Calculated properties

formula	system	functional	remark	initial-state ΔBE(O 1s) vs. the O mean in the defect-free film [eV]	change in the atom's initial-state O 1s binding energy on introducing the defect [eV]
glassy InGaZnO4	O atom (bonded to 1 In and 2 Ga; 3.66 Å from the defect) at an O vacancy (charge 0; the missing O was bonded to 1 In, 1 Ga and 1 Zn; nearest metals Ga at 1.8 Å, In at 2.1 Å, Zn at 2.4 Å, Ga at 2.8 Å and Ga at 3.2 Å)	r2SCAN	not checked against measurements; a learned potential made the glass; it may ionize in a larger cell; with the core hole its sign may differ	0.13	-0.11